First-principles data

first transition state in the aqueous cleavage of the Si-O bond of Si(OH)F2-OSiH3 (a cluster model of SiO2) by water (helped by H2PO4⁻), 3 further explicit waters, etchant at 1 mol/L, associative path; at this point: Si-O forms by ωB97M-V/SMD//B3LYP-D4 => WBI of the Si–O bond to the leaving group 0.72, IAO net charge q(Si) of the central atom 2.00 e, charge of the departing O atom in the intrinsic atomic orbital basis -1.02 e, bond order (Wiberg) of the nascent Si–O bond 0.24
BSG oxide with a 4:15 B-to-Si atomic ratio (simulation cell Si$_{30}$B$_{8}$O$_{72}$), reaction B-O + NH3 → B-NH2 + H-O of one molecule with one B-O bond, at one 1.36 Å bond picked as typical, with the attacked B bonded to 3 O, and the leaving O to 1 B and 1 Si at an angle of 143° to the bond by PBE0-D3(BJ) on r2SCAN+rVV10 geometries (remark: barely checked against measurements; the glass is a bond-switching model; probably about 0.2 eV too low, to judge by coupled cluster on molecules) => transition-state energy relative to the gas-phase molecule and pristine glass 0.78 eV, E$_{a}$ (from the molecule's lowest state next to the bond) 1.60 eV
substrate-free (001) film of beta-Ga$_{2}$O$_{3}$ (C2/m) made up of 6 cationic layers, indexed on a 12.2 × 3.0 × 5.8 Å cell, 2×1 cell, with 2 HF taken up on each face per 37 Å² cell by r2SCAN+rVV10 (remark: not checked against measurements) => E$_{surf}$ (mean of both faces, relative to the crystal and free HF at 0 K) -0.38 J/m², energy relative to the bulk β (C2/m) phase and free HF at 0 K -72.7 meV per cation, binding energy per adsorbed HF relative to the pristine film (negative for favorable binding) -2.610 eV
the gas-phase dissociative ionization e⁻ + AlBr3(py) → AlBr2(py) + Br⁺ + 2 e⁻, py: pyridine by ωB97M-V//ωB97X-D3(BJ) (remark: not checked against measurements) => reaction threshold energy from thermochemistry at 0 K 16.32 eV
amorphous Si$_{3}$N$_{4}$ with surface densities of 4.3 NH$_{2}$ and 4.3 NH per nm², (cyclopentadienyl)tris(dimethylamido)hafnium adsorbed on a full inhibitor layer of butylamine (bound by BuNH2 → C4H11N*; 1.7 per nm²), less one molecule per cell,, 1.16 nm² cell by r2SCAN+rVV10 (remark: not checked against measurements; one patch of a glass that a learned potential made; the slab has a lower form) => molecular adsorption energy (negative if bound) -1.17 eV
anatase TiO2 (I41/amd), Al on Ti's site next to a vacancy of O, in its lowest form at each charge by r2SCAN (remark: one charge would lose its carrier to a band; not checked against measurements) => charge-state transition level (2+/+) referenced to the VBM -0.05 eV, pressure coefficient of the (+2/+1) transition level relative to the valence band maximum -11 meV/GPa, d(E$_{C}$ − E$_{T}$)/dp, +2/+1 level 7 meV/GPa
aqueous cleavage of the Si-Cl bond of Si(OSiH3)2(OH)-Cl (a cluster model of SiO2 with leftover Cl) by HF, 3 further explicit waters, etchant at 1 mol/L, associative path by LC-ωPBE-D3(BJ)/SMD//B3LYP-D4 (remark: this method missed its lab check) => relative Gibbs energy of the pre-reactive complex (25 °C, separated reactants as zero) 21.7 kJ/mol, free energy of TS1 with respect to the isolated reactants at 25 °C (Si–F formation with 2 H transfers) 48.4 kJ/mol, G$_{rel}$ of the intermediate (adduct, 25 °C, separated reactants as reference) 32.6 kJ/mol, ΔG(separated reactants → product complex) at 25 °C -15.8 kJ/mol
gaseous RuMeCl2, name: dichloro(methyl)ruthenium by ωB97M-V//ωB97X-D3(BJ) (remark: a ground state's spin is unsure) => cation relaxation energy (E$_{relaxed}$ − E$_{neutral}$ geometry) -0.16 eV
monoclinic HfO$_{2}$ (#14), F in an interstitial position (F$_{i}$), net spin 1 μB at charge 0 and 0 μB at charge -1, in a metastable form at charge 0 by DD-r2SCAN => charge-state transition level (0/−) referenced to the VBM 1.71 eV, charge-state transition level (0/−) under the CBM 4.87 eV
the reaction Me-amd* → CH3NC(CH3)NCH2* + H* on Ru(10-15), Me-amd: N,N'-dimethylacetamidinate by harmonic transition-state theory on rev-vdW-DF2 (remark: this method missed its lab check on barriers) => 200 °C forward rate constant, log10(k/s⁻¹) 7.3, 300 °C forward rate constant, log10(k/s⁻¹) 8.3, 400 °C forward rate constant, log10(k/s⁻¹) 9.0, log₁₀(k_−1/s⁻¹), reverse step, per site with θ = 1 for each reacting adsorbate, T = 300 °C 5.8
low-density amorphous structure of InGaZnO$_{4}$ at 5.24 grams per cubic centimetre, O atom (neighbours Ga at 2.00 Å (which has 5 O), Ga at 2.02 Å (4 O), In at 2.25 Å (4 O), In at 2.27 Å (3 O); 3.01 Å from the defect) at an O vacancy holding one H (charge 0; as H on metal; the missing O was bonded to 2 In and 2 Zn; nearest metals In at 1.8 Å, In at 2.2 Å, Zn at 2.3 Å, Zn at 2.5 Å and Ga at 4.0 Å) by HSE06 on r2SCAN geometries (remark: not checked against measurements; a learned potential made the glass; this form is never the stable one in HSE06) => Fermi contact coupling A$_{iso}$ of ¹⁷O -146 MHz, smallest-magnitude principal value of the ¹⁷O hyperfine tensor -127 MHz, ¹⁷O hyperfine principal value (intermediate in magnitude) -128 MHz, ¹⁷O hyperfine principal value (largest in magnitude) -183 MHz
otherwise clean Ge(001)-2x1 strained in plane by +1.5%, reaction H* + H* → H2(g) (recombinative desorption) at the two atoms of one dimer (Ge-H and Ge-H), 2.64 nm² cell by rev-vdW-DF2//r2SCAN+rVV10 (remark: not checked against measurements) => reaction energy with products at infinite separation 0.83 eV, ΔE$_{r}$ to the adsorbed product state, prior to desorption 0.78 eV, desorption energy of the gaseous product 0.05 eV
amorphous Al2O3 with 7.2 OH per nm², reaction O-H* + CoCp2 → O-Co(C5H5)* + CpH (CoCp2 = bis(cyclopentadienyl)cobalt), 1.11 nm² cell by r2SCAN+rVV10 (remark: its electronic state is in doubt; one patch of a glass that a learned potential made; the slab has a lower form) => final-state (FS) bond length of the new Co–O bond 2.01 angstrom
amorphous Ga-Zn-O with Ga:Zn = 1:1, H atom (neighbours Zn at 1.76 Å (which has 4 O), Zn at 1.89 Å (4 O); nearest O at 2.27 and 2.30 Å) with the most spin in its sphere at interstitial H (charge 0; as H on metal; nearest metals Zn at 1.8 Å, Zn at 1.9 Å, Ga at 2.5 Å, Ga at 3.2 Å and Zn at 3.5 Å) by LAK on r2SCAN geometries (remark: a learned potential made the glass; the structure isn't a minimum in HSE06; this form is never the stable one in HSE06) => isotropic part of the ¹H hyperfine tensor 800 MHz, A$_{min}$(¹H) (hyperfine principal value of smallest magnitude) 797 MHz, ¹H HFCC (intermediate-magnitude principal component) 800 MHz, principal value of A(¹H) with the largest magnitude 802 MHz
wurtzite GaN doped with 25% Lu on the cation sites, stress-free, one quasi-random Ga36Lu12N48 cell by PBEsol (remark: not checked against measurements) => k_t² 7.2 %
amorphous In-Ga-Zn oxide (In:Ga:Zn = 1:4:1), O atom (bonded to 1 In and 2 Ga; 2.68 Å from the defect) at an O vacancy (charge +2; the missing O was bonded to 1 In and 2 Ga; nearest metals Ga at 2.1 Å, Ga at 2.3 Å, Ga at 2.5 Å, In at 2.9 Å and Ga at 2.9 Å) by HSE06 on r2SCAN geometries (remark: such values missed their lab check; a learned potential made the glass) => C_Q(¹⁷O) 5.90 MHz